{"formula": "Zn4O(AsO4)2", "sg": "P21/c", "case": "Zn vacancy, site 4e at 0.29 0.74 0.96", "xc": "HSE06 hybrid DFT", "(+3/+2) triple donor level above the valence band [eV]": 0.10, "(+3/+2) triple donor level below the conduction band [eV]": 3.70, "(+2/0) transition level above the valence band [eV]": 0.73, "(+2/0) transition level below the conduction band [eV]": 3.07, "acceptor ionization energy (0/-1) [eV]": 1.15, "(0/-1) acceptor level below the conduction band [eV]": 2.65}
{"formula": "monoclinic ZrO2", "sg": "P21/c", "case": "Al on Zr's site", "xc": "HSE06 hybrid DFT", "remark": "shallow levels aren't counted", "minimum stable charge [e]": -1}